Ca2P2Se6 (P21/c), temperature: 600, carriers: electrons, doping: 19 / DFT (r2SCAN) / AMSET electron mobility along the second-best axis at 600 K 1 cm²/(V s) / polar optical phonon (POP) fraction of intrinsic electron scattering at 600 K 98 % / polar optical phonon scattering rate of electrons in the pure crystal at 600 K 462.4 per ps / AMSET carrier mobility at an n-type doping level of 10¹⁹ cm⁻³ and T = 600 K 2 cm²/(V s) / electron conductivity σn at 600 K (10¹⁹ electrons/cm³, AMSET) 3 S/cm / AMSET-calculated best-axis power factor (PF) at 600 K, maximized over electron concentration 6.5 μW/(cm K²)
Al8SbAs7 (F-43m), temperature: 600, carriers: electrons, doping: 19 / DFT (r2SCAN) / AMSET electron mobility along the second-best axis at 600 K 155 cm²/(V s) / polar optical phonon (POP) fraction of intrinsic electron scattering at 600 K 97 % / polar optical phonon scattering rate of electrons in the pure crystal at 600 K 33.3 per ps / AMSET carrier mobility at an n-type doping level of 10¹⁹ cm⁻³ and T = 600 K 90 cm²/(V s) / electron conductivity σn at 600 K (10¹⁹ electrons/cm³, AMSET) 144 S/cm / AMSET-calculated best-axis power factor (PF) at 600 K, maximized over electron concentration 12.2 μW/(cm K²)